Task: estimate the r²SCAN result for Pd2B (C2/m).
Answer: crystal density 10.31 g/cm³, ⟨dNN⟩ 2.110 Å, a-axis length 8.951 Å, cell length b 3.032 Å, cell parameter along the c axis 6.590 Å and conventional unit cell angle β 126.3 °
Experimentally, Pd2B (orthorhombic, Pnnm) has a density of 9.93 g/cm³ (theoretical density).

Q: What does r²SCAN give for In2HfY2 (#71)?
A: The crystal density is 7.178 g/cm³, the ⟨dNN⟩ is 3.031 Å, the a-axis length is 4.477 Å, the cell length b is 6.530 Å, the cell parameter along the c axis is 9.273 Å and the average distance from the Hf site to its 4 nearest neighbors is 2.887 Å.

Q: What does r²SCAN give for lanthanum yttrium oxide (LaYO3) (#164) (2/2 SL)?
A: The crystal density is 6.107 g/cm³, the ⟨dNN⟩ is 2.349 Å, the a-axis length is 3.800 Å, the cell parameter along the c axis is 11.99 Å, the mean bond length at the La site for 7-fold coordination is 2.502 Å and the mean bond length at the Y site for 7-fold coordination is 2.412 Å.

Task: estimate the GGA-PBEsol result for BiPtEr (#216) (ε_biax = +2% in the (001) plane).
Answer: crystal density 12.59 g/cm³, ⟨dNN⟩ 2.904 Å, min. Er–1NN distance 2.904 Å, first-shell Er bond distance (max.) 2.904 Å and out-of-plane strain normal to (001) -1.650 %

Q: What does r²SCAN give for hexagonal WSi2 (P6422)?
A: The crystal density is 9.960 g/cm³, the ⟨dNN⟩ is 2.563 Å, the a-axis length is 4.580 Å, the cell parameter along the c axis is 6.610 Å and the average distance from the W site to its 10 nearest neighbors is 2.617 Å.
Measurements on it find a density of 10.12 g/cm³ (CrSi2 type (C40), X-ray density) and a = 4.614, c = 6.414 Å (hexagonal).

Task: estimate the r²SCAN result for Ga2Ca3As4 (#15).
Answer: crystal density 4.252 g/cm³, ⟨dNN⟩ 2.612 Å, a-axis length 12.97 Å, cell length b 10.15 Å, cell parameter along the c axis 6.636 Å and conventional unit cell angle β 91.47 °

Task: estimate the GGA-PBEsol result for NiPdAg3 (#10).
Answer: crystal density 10.86 g/cm³, ⟨dNN⟩ 2.692 Å, a-axis length 4.802 Å, cell length b 2.777 Å, cell parameter along the c axis 11.32 Å and conventional unit cell angle β 97.95 °

Task: estimate the GGA-PBEsol result for Y2RhNi (P4/mmm).
Answer: crystal density 7.425 g/cm³, ⟨dNN⟩ 2.906 Å, a-axis length 3.345 Å, cell parameter along the c axis 6.782 Å and average distance from the Y site to its 8 nearest neighbors 2.911 Å

Task: estimate the r²SCAN result for AgSrGe3 (#107).
Answer: crystal density 6.254 g/cm³, ⟨dNN⟩ 2.770 Å, a-axis length 4.588 Å, cell parameter along the c axis 10.43 Å and average distance from the Ag site to its 5 nearest neighbors 2.622 Å

Q: What does r²SCAN give for ZrNa2K2Se4 (#12)?
A: The crystal density is 3.366 g/cm³, the ⟨dNN⟩ is 2.843 Å, the a-axis length is 16.80 Å, the cell length b is 4.199 Å, the cell parameter along the c axis is 8.659 Å and the conventional unit cell angle β is 120.9 °.

Q: What does r²SCAN give for Ga3CoLa (#107)?
A: The crystal density is 7.214 g/cm³, the ⟨dNN⟩ is 2.525 Å, the a-axis length is 4.281 Å, the cell parameter along the c axis is 10.22 Å and the average first-shell bond length around the Ga site is 2.386 Å.

Task: estimate the r²SCAN result for Mg3Rh2Ba (#191).
Answer: crystal density 5.220 g/cm³, ⟨dNN⟩ 2.815 Å, a-axis length 6.284 Å, cell parameter along the c axis 3.870 Å and average distance from the Mg site to its 8 nearest neighbors 2.897 Å